Ba3In2Te6 (space group C2/c, monoclinic) / r2SCAN+rVV10 / closest In–Te contact distance: 2.74 Å / closest Ba–Te contact distance: 3.48 Å
Hf3Mn2Pt (space group P4/mmm, tetragonal) / DFT (r2SCAN) / closest Hf–Mn contact distance: 2.68 Å / closest Hf–Pt contact distance: 2.85 Å
MgAg2Sb (space group I4/mmm) / DFT (r2SCAN) / distance between nearest silver atoms: 2.99 Å / closest Mg–Sb contact distance: 2.99 Å
K3CaIrO6 (space group R-3c, rhombohedral) / DFT (r2SCAN) / closest Ir–O contact distance: 1.91 Å / closest Ca–O contact distance: 2.32 Å / closest K–O contact distance: 2.76 Å
Na2Mo4O13 (space group P-1, triclinic) / DFT (r2SCAN) / closest Mo–O contact distance: 1.72 Å / closest Na–O contact distance: 2.33 Å
La3Mg4Ni4 (space group Immm, orthorhombic) / DFT (r2SCAN) / closest Mg–Ni contact distance: 2.63 Å / closest La–Ni contact distance: 2.84 Å
Tl2AcNp3O12 (space group R-3m, rhombohedral) / DFT (r2SCAN) / closest Np–O contact distance: 1.86 Å / closest Tl–O contact distance: 2.67 Å / closest Ac–O contact distance: 2.77 Å
TiVF6 (space group R-3, rhombohedral) / r2SCAN+U / closest Ti–F contact distance: 1.89 Å / closest V–F contact distance: 2.03 Å
LiWP2O7 (space group P21) / r2SCAN+U / closest P–O contact distance: 1.51 Å / closest Li–O contact distance: 1.97 Å / closest W–O contact distance: 2.10 Å
ordered Ba0.125Sr0.375Ca0.5 (space group Pmn21, orthorhombic) / DFT (r2SCAN) / closest Sr–Ca contact distance: 4.05 Å / distance between nearest calcium atoms: 4.07 Å / closest Ba–Ca contact distance: 4.08 Å
VMn2Pd6 (space group Fmmm, orthorhombic) / DFT (r2SCAN) / closest Mn–Pd contact distance: 2.67 Å / closest V–Pd contact distance: 2.67 Å
PtTe (space group R-3m) / r2SCAN+rVV10 / closest Pt–Te contact distance: 2.60 Å
LiTl2InCl6 (space group Fm-3m) / r2SCAN+rVV10 / closest Li–Cl contact distance: 2.49 Å / closest In–Cl contact distance: 2.50 Å / closest Tl–Cl contact distance: 3.53 Å
Sm2O3 (space group Ia-3) / DFT (r2SCAN) / closest Sm–O contact distance: 2.32 Å
Tl(HF)2(AsF6) (space group C2/m, monoclinic) / DFT (r2SCAN) / closest H–F contact distance: 0.95 Å / closest As–F contact distance: 1.74 Å / closest Tl–F contact distance: 2.91 Å
ScMoGe (space group P4/nmm) / DFT (r2SCAN) / closest Mo–Ge contact distance: 2.69 Å / distance between nearest molybdenum atoms: 2.69 Å / closest Sc–Ge contact distance: 2.78 Å
MgZn2Ga3 (space group R-3m) / DFT (r2SCAN) / distance between nearest gallium atoms: 2.69 Å / distance between nearest zinc atoms: 2.71 Å / closest Mg–Ga contact distance: 2.91 Å
Pd9PtAl2 (space group P4/mmm, tetragonal) / DFT (r2SCAN) / closest Pd–Al contact distance: 2.70 Å / distance between nearest palladium atoms: 2.71 Å / closest Pd–Pt contact distance: 2.76 Å
ZnInVO4 (space group C2/m, monoclinic) / r2SCAN+U / closest Zn–O contact distance: 1.98 Å / closest V–O contact distance: 2.02 Å / closest In–O contact distance: 2.14 Å
Sc3Cu9Ga2 (space group Immm) / DFT (r2SCAN) / distance between nearest copper atoms: 2.38 Å / closest Cu–Ga contact distance: 2.45 Å / closest Sc–Cu contact distance: 2.79 Å
Sr2RhPdAl6 (space group R-3m, rhombohedral) / DFT (r2SCAN) / closest Rh–Al contact distance: 2.41 Å / closest Pd–Al contact distance: 2.53 Å / closest Sr–Al contact distance: 3.44 Å
V4PdPt5 (space group P4/mmm, tetragonal) / DFT (r2SCAN) / closest V–Pt contact distance: 2.66 Å / distance between nearest palladium atoms: 2.72 Å / distance between nearest platinum atoms: 2.72 Å / distance between nearest vanadium atoms: 2.72 Å
Mg5Pd4Au (space group P4/mmm, tetragonal) / DFT (r2SCAN) / closest Mg–Pd contact distance: 2.73 Å / closest Mg–Au contact distance: 2.83 Å
Ni5SnGe (space group P4/mmm, tetragonal) / DFT (r2SCAN) / closest Ni–Ge contact distance: 2.33 Å / distance between nearest nickel atoms: 2.60 Å / closest Ni–Sn contact distance: 2.60 Å
C11b FeAl2 / DFT (r2SCAN) / closest Fe–Al contact distance: 2.49 Å
MgFe2B4 (space group Immm, orthorhombic) / DFT (r2SCAN) / distance between nearest boron atoms: 1.75 Å / closest Fe–B contact distance: 2.11 Å / closest Mg–B contact distance: 2.35 Å
RbLiMnI4 (space group I-4, tetragonal) / r2SCAN+U+rVV10 / closest Li–I contact distance: 2.73 Å / closest Mn–I contact distance: 2.76 Å / closest Rb–I contact distance: 3.59 Å
CrPt5 (space group Cmmm, orthorhombic) / DFT (r2SCAN) / closest Cr–Pt contact distance: 2.70 Å / distance between nearest platinum atoms: 2.73 Å
Cu4CoGe2S7 (space group C2) / DFT (r2SCAN) / closest Ge–S contact distance: 2.22 Å / closest Cu–S contact distance: 2.27 Å / closest Co–S contact distance: 2.28 Å
Li2CeS3 (space group C2/c, monoclinic) / DFT (r2SCAN) / closest Ce–S contact distance: 2.69 Å / closest Li–S contact distance: 2.69 Å
MgHf2C (space group R-3m, rhombohedral) / DFT (r2SCAN) / closest Hf–C contact distance: 2.26 Å / closest Mg–Hf contact distance: 3.25 Å
Ba2CuF6 (space group Cmce, orthorhombic) / DFT (r2SCAN) / closest Cu–F contact distance: 1.88 Å / closest Ba–F contact distance: 2.60 Å